First-principles data

Calculations on BaO$_{6}$PdSrZr in F$\bar{4}$3m, No. 216 with DFT-r2SCAN (remark: doubtful) yield an electron effective mass m* of 0.38 m_e.

Calculations on magnesium cadmium zinc selenide (MgCd$_{2}$ZnSe$_{4}$) in Cm, No. 8 with r2SCAN+D3(BJ) yield an electron effective mass m* of 0.14 m_e.

Calculations on Cs5F4Cl in C2/m with DFT-r2SCAN yield an electron effective mass m* of 0.42 m_e.

With mBJ, we obtain for TlVF6 in R-3m (remark: doubtful) an electron effective mass m* of 8.75 m_e.

With DFT-PBEsol, we obtain for Al$_{3}$BiIn$_{3}$P$_{5}$ in Cm, No. 8 an electron effective mass m* of 0.12 m_e.

With DFT-r2SCAN, we obtain for CaAs2N4 in Cc an electron effective mass m* of 0.39 m_e.

With r2SCAN+D3(BJ), we obtain for beryllium cadmium tin phosphide (BeCdSn$_{2}$P$_{4}$) in I$\bar{4}$, No. 82 (remark: doubtful) an electron effective mass m* of 0.26 m_e.

With DFT (LDA), we obtain for CuGaSSe in Cc, No. 9 an electron effective mass m* of 0.08 m_e.

Calculations on F$_{4}$O$_{2}$Rb$_{2}$Te in I4/m, No. 87 with r2SCAN+D3(BJ) yield an electron effective mass m* of 0.86 m_e.

With r2SCAN+D3(BJ), we obtain for Hf$_{2}$S$_{4}$Se$_{2}$Sn in Cm, No. 8 (remark: doubtful) an electron effective mass m* of 0.67 m_e.

Calculations on Mg$_{2}$Se$_{3}$TeZn$_{2}$ in Cm, No. 8 with DFT-r2SCAN yield an electron effective mass m* of 0.16 m_e.

Calculations on CN$_{2}$Rb$_{2}$ in C2/m, No. 12 with DFT-PBEsol yield an electron effective mass m* of 0.61 m_e.

Calculations on ordered Mg$_{0.5}$Zn$_{0.5}$Se in Pna2$_{1}$, No. 33 with DFT-HSE06 yield an electron effective mass m* of 0.17 m_e.

With DFT-PBEsol, we obtain for MoO$_{8}$SiY$_{2}$ in I$\bar{4}$, No. 82 an electron effective mass m* of 2.46 m_e.

Calculations on Mg2AsPSe6 in R3 with r2SCAN+rVV10 yield an electron effective mass m* of 0.60 m_e.

Calculations on Mg$_{7}$S$_{5}$SeTe in R3m, No. 160 with DFT-HSE06 yield an electron effective mass m* of 0.31 m_e.

With DFT-PBEsol, we obtain for AlOPZn in Pca2$_{1}$, No. 29 an electron effective mass m* of 0.22 m_e.

With PBEsol+SOC, we obtain for K$_{3}$PSSe$_{3}$ in Cm, No. 8 (remark: doubtful) an electron effective mass m* of 1.51 m_e.

Calculations on Mo2SSe2Te in Pm with MVS (remark: doubtful) yield an electron effective mass m* of 0.68 m_e.

With DFT-r2SCAN, we obtain for sodium strontium aluminum fluoride (NaSrAlF$_{6}$) in P312, No. 149 an electron effective mass m* of 0.57 m_e.

With DFT-PBEsol, we obtain for calcium cadmium fluoride (CaCdF$_{4}$) in Pmmn, No. 59 (m/n superlattice, m = 2, n = 2) an electron effective mass m* of 0.55 m_e.

With DFT-PBEsol, we obtain for BIn$_{3}$P$_{4}$ in P$\bar{4}$m2, No. 115 (remark: doubtful: the gap is so narrow that the bands may be inverted) an electron effective mass m* of 0.25 m_e.

Calculations on lithium nitride (LiN$_{3}$) in I4/mcm, No. 140 with DFT (LDA) yield an electron effective mass m* of 1.00 m_e.

Calculations on BeZn3Se2STe in Cm with DFT-PBEsol yield an electron effective mass m* of 0.17 m_e.

With WC, we obtain for yttrium indium gallium nitride (YInGa$_{2}$N$_{4}$) in I$\bar{4}$, No. 82 an electron effective mass m* of 0.19 m_e.

With r2SCAN+D3(BJ)-ATM, we obtain for calcium scandium tantalum oxide (Ca$_{2}$ScTaO$_{6}$) in R$\bar{3}$, No. 148 an electron effective mass m* of 0.82 m_e.

Calculations on CsRbHOCl in P1 with GAM yield an electron effective mass m* of 0.44 m_e.

With mBEEF, we obtain for Al$_{4}$As$_{4}$BiGa in I$\bar{4}$m2, No. 119 an electron effective mass m* of 0.11 m_e.

Calculations on magnesium cadmium zinc telluride (MgCd$_{2}$Zn$_{2}$Te$_{5}$) in I$\bar{4}$m2, No. 119 with r2SCAN+SOC yield an electron effective mass m* of 0.12 m_e.

Calculations on ScTeBr in C2/m with r2SCAN+D3(BJ) yield an electron effective mass m* of 1.16 m_e.

Calculations on Na2HgCl4 in Cmmm with AM05 yield an electron effective mass m* of 0.54 m_e.

With DFT-PBEsol, we obtain for NbO$_{6}$SbSr in P312, No. 149 an electron effective mass m* of 0.63 m_e.